First-principles data

Within ωB97M-V//ωB97X-D3(BJ), the gas-phase dissociation InH(OEt)⁻ → InH + OEt⁻ (remark: not checked against measurements) is found to have a dissociation energy at 0 K of 2.08 eV.
the gas-phase dissociation SiH2(CO)⁻ → SiH(CO) + H⁻ was studied in ωB97M-V//ωB97X-D3(BJ) (remark: not checked against measurements), where its dissociation energy at 0 K equals 2.71 eV.
the gas-phase dissociation SiMe2(NMe2)2⁺ → SiMe2(NMe2) + NMe2⁺ was studied in ωB97M-V//ωB97X-D3(BJ) (remark: not checked against measurements; a ground state's spin is unsure; the ion is taken intact, though it has a lower isomer), where its dissociation energy at 0 K equals 5.67 eV.
the gas-phase dissociation c-C3F6O⁻ (rearranged) → C2F3O⁻ (SMILES F[C]1OC1(F)F) + CF3 (parent molecule: hexafluoropropylene oxide) was studied in ωB97M-V//ωB97X-D3(BJ) (remark: not checked against measurements), where its dissociation energy at 0 K equals 3.60 eV.
the gas-phase dissociation MgH(OMe)⁺ → MgH + OCH3⁺ (rearranged) was studied in ωB97M-V//ωB97X-D3(BJ) (remark: not checked against measurements), where its dissociation energy at 0 K equals 2.23 eV.
Within ωB97M-V//ωB97X-D3(BJ), the gas-phase dissociation SiHCl2I⁻ → SiHCl2 + I⁻ (remark: not checked against measurements) is found to have a dissociation energy at 0 K of 1.12 eV.
Within ωB97M-V//ωB97X-D3(BJ), the gas-phase dissociation AlMe(OiPr)⁻ → AlMe + OiPr⁻ (remark: not checked against measurements) is found to have a dissociation energy at 0 K of 2.74 eV.
the gas-phase dissociation Hdmpd⁺ → (CH3)2CCHC(CH2)2 + H⁺ (parent molecule: 2,4-dimethyl-1,3-pentadiene) was studied in ωB97M-V//ωB97X-D3(BJ) (remark: not checked against measurements), where its dissociation energy at 0 K equals 9.39 eV.
the gas-phase dissociation CuF(OH)⁺ → Cu(OH) + F⁺ was studied in ωB97M-V//ωB97X-D3(BJ) (remark: not checked against measurements; the double hybrid and the other functionals disagree; a ground state's spin is unsure), where its dissociation energy at 0 K equals 10.16 eV.
the unimolecular decomposition of isolated BeI⁺ to Be and I⁺ was studied in ωB97M-V//ωB97X-D3(BJ) (remark: not checked against measurements), where its dissociation energy at 0 K equals 4.34 eV.
the gas-phase dissociation SnH2I2⁻ → SnHI2 + H⁻ was studied in ωB97M-V//ωB97X-D3(BJ) (remark: not checked against measurements), where its dissociation energy at 0 K equals 3.94 eV.
Hf(SH)3⁺ → Hf(SH)2⁺ + SH (gas phase) was studied in ωB97M-V//ωB97X-D3(BJ) (remark: not checked against measurements), where its dissociation energy at 0 K equals 4.04 eV.